Calculated properties

Formula & Space group & Functional & Heat of formation [eV atom⁻¹] \\
\hline
SrPdCd4 & No. 216 & LAK & -0.20 \\
Mg3ZnSeTe3 & No. 160 & DFT-PBEsol & -0.79 \\